We ran scalar-relativistic Hartree-Fock on an isolated system of one neutral magnesium atom and one neutral chromium atom (zero of energy at infinitely separated atoms, lowest electronic state obtained) (remark: not checked against measurements) and found that its interaction energy (0.15 Å apart) is 10003.7 eV, its interaction energy (0.2 Å apart) is 5706.0 eV, its interaction energy (0.25 Å apart) is 3593.5 eV, its interaction energy (0.3 Å apart) is 2447.8 eV, its interaction energy (0.35 Å apart) is 1690.1 eV and its interaction energy (0.4 Å apart) is 1171.9 eV.
When an isolated pair of neutral Cl and Ga atoms (lowest electronic state found, relative to the separate atoms) is calculated with scalar-relativistic Hartree-Fock (remark: not checked against measurements), the interaction energy (0.2 Å apart) is 9913.6 eV, the interaction energy (0.25 Å apart) is 6147.1 eV, the interaction energy (0.3 Å apart) is 3960.7 eV, the interaction energy (0.35 Å apart) is 2672.6 eV, the interaction energy (0.4 Å apart) is 1886.0 eV and the interaction energy (0.45 Å apart) is 1382.0 eV.
We ran scalar-relativistic ωB97M-V on an isolated system of one neutral silicon atom and one neutral phosphorus atom (zero of energy at infinitely separated atoms, lowest electronic state obtained) (remark: not checked against measurements) and found that its interaction energy (1.5 Å apart) is 2.675 eV, its interaction energy (1.6 Å apart) is -0.323 eV and its interaction energy (1.8 Å apart) is -3.111 eV.
We ran scalar-relativistic ωB97M-V on an isolated system of one neutral nickel atom and one neutral rubidium atom (zero of energy at infinitely separated atoms, lowest electronic state obtained) (remark: not checked against measurements) and found that its interaction energy (2 Å apart) is 0.777 eV, its interaction energy (2.2 Å apart) is -0.183 eV and its interaction energy (2.4 Å apart) is -0.829 eV.
We ran scalar-relativistic CCSD(T) on an isolated system of one neutral sulfur atom and one neutral antimony atom (zero of energy at infinitely separated atoms, lowest electronic state obtained) (remark: not checked against measurements) and found that its interaction energy (0.9 Å apart) is 205.7 eV, its interaction energy (1 Å apart) is 135.2 eV, its interaction energy (1.1 Å apart) is 90.80 eV, its interaction energy (1.2 Å apart) is 61.12 eV, its interaction energy (1.3 Å apart) is 40.39 eV and its interaction energy (1.4 Å apart) is 25.71 eV.
We ran scalar-relativistic LDA on an isolated system of one neutral palladium atom and one neutral thallium atom (zero of energy at infinitely separated atoms, lowest electronic state obtained) (remark: not checked against measurements; lacks spin-orbit coupling, which matters here) and found that its interaction energy (1.8 Å apart) is 5.840 eV, its interaction energy (2 Å apart) is -0.029 eV, its interaction energy (2.2 Å apart) is -2.254 eV and its interaction energy (2.4 Å apart) is -2.911 eV.
When an isolated system of one neutral chromium atom and one neutral hafnium atom (zero of energy at infinitely separated atoms, lowest electronic state obtained) is calculated with scalar-relativistic Hartree-Fock (remark: not checked against measurements), the interaction energy (0.3 Å apart) is 9574.8 eV, the interaction energy (0.35 Å apart) is 6365.7 eV, the interaction energy (0.4 Å apart) is 4317.6 eV, the interaction energy (0.45 Å apart) is 2994.7 eV, the interaction energy (0.5 Å apart) is 2132.7 eV and the interaction energy (0.6 Å apart) is 1152.6 eV.
When an isolated system of one neutral manganese atom and one neutral osmium atom (zero of energy at infinitely separated atoms, lowest electronic state obtained) is calculated with scalar-relativistic CCSD(T) (remark: not checked against measurements; lacks spin-orbit coupling, which matters here), the interaction energy (2 Å apart) is 0.203 eV.
We ran scalar-relativistic CCSD(T) on an isolated system of one neutral iron atom and one neutral hafnium atom (zero of energy at infinitely separated atoms, lowest electronic state obtained) (remark: not checked against measurements; lacks spin-orbit coupling, which matters here) and found that its interaction energy (1 Å apart) is 117.9 eV, its interaction energy (1.4 Å apart) is 10.03 eV and its interaction energy (1.6 Å apart) is 0.958 eV.
When an isolated pair of neutral Ne and Sb atoms (lowest electronic state found, relative to the separate atoms) is calculated with scalar-relativistic CCSD(T) (remark: not checked against measurements), the interaction energy (0.2 Å apart) is 9267.1 eV, the interaction energy (0.25 Å apart) is 5704.5 eV, the interaction energy (0.3 Å apart) is 3766.2 eV, the interaction energy (0.35 Å apart) is 2629.0 eV, the interaction energy (0.4 Å apart) is 1886.0 eV and the interaction energy (0.45 Å apart) is 1365.5 eV.
When an isolated system of one neutral silicon atom and one neutral rubidium atom (zero of energy at infinitely separated atoms, lowest electronic state obtained) is calculated with scalar-relativistic r2SCAN (remark: not checked against measurements), the interaction energy (1.1 Å apart) is 77.24 eV, the interaction energy (1.2 Å apart) is 52.67 eV, the interaction energy (1.3 Å apart) is 35.78 eV, the interaction energy (1.4 Å apart) is 24.35 eV, the interaction energy (1.5 Å apart) is 16.65 eV and the interaction energy (1.6 Å apart) is 11.45 eV.
We ran scalar-relativistic LDA on an isolated pair of neutral Sb and Cs atoms (lowest electronic state found, relative to the separate atoms) (remark: not checked against measurements) and found that its interaction energy (1.4 Å apart) is 70.41 eV, its interaction energy (1.5 Å apart) is 49.16 eV, its interaction energy (1.6 Å apart) is 34.10 eV, its interaction energy (1.8 Å apart) is 15.88 eV, its interaction energy (2 Å apart) is 6.885 eV and its interaction energy (2.2 Å apart) is 2.564 eV.
We ran scalar-relativistic ωB97M-V on an isolated pair of neutral Ag and Hf atoms (lowest electronic state found, relative to the separate atoms) (remark: not checked against measurements; lacks spin-orbit coupling, which matters here) and found that its interaction energy (1.1 Å apart) is 149.4 eV, its interaction energy (1.2 Å apart) is 95.07 eV, its interaction energy (1.3 Å apart) is 61.03 eV, its interaction energy (1.4 Å apart) is 39.25 eV, its interaction energy (1.5 Å apart) is 25.32 eV and its interaction energy (1.6 Å apart) is 16.36 eV.
When an isolated pair of neutral Mg and Tl atoms (lowest electronic state found, relative to the separate atoms) is calculated with scalar-relativistic PBE0 (remark: not checked against measurements; lacks spin-orbit coupling, which matters here), the interaction energy (1.5 Å apart) is 17.42 eV, the interaction energy (1.6 Å apart) is 12.25 eV, the interaction energy (1.8 Å apart) is 6.159 eV, the interaction energy (2 Å apart) is 2.882 eV, the interaction energy (2.2 Å apart) is 1.158 eV and the interaction energy (2.4 Å apart) is 0.264 eV.
When an isolated pair of neutral F and Ir atoms (lowest electronic state found, relative to the separate atoms) is calculated with scalar-relativistic Hartree-Fock (remark: not checked against measurements), the interaction energy (0.2 Å apart) is 10767.2 eV, the interaction energy (0.25 Å apart) is 6642.2 eV, the interaction energy (0.3 Å apart) is 4276.0 eV, the interaction energy (0.35 Å apart) is 2847.3 eV, the interaction energy (0.4 Å apart) is 1972.2 eV and the interaction energy (0.45 Å apart) is 1408.5 eV.
When an isolated system of one neutral lithium atom and one neutral tellurium atom (zero of energy at infinitely separated atoms, lowest electronic state obtained) is calculated with scalar-relativistic ωB97M-V (remark: not checked against measurements), the interaction energy (0.1 Å apart) is 10379.4 eV, the interaction energy (0.125 Å apart) is 7170.9 eV, the interaction energy (0.15 Å apart) is 5240.9 eV, the interaction energy (0.2 Å apart) is 3121.0 eV, the interaction energy (0.25 Å apart) is 1991.6 eV and the interaction energy (0.3 Å apart) is 1321.2 eV.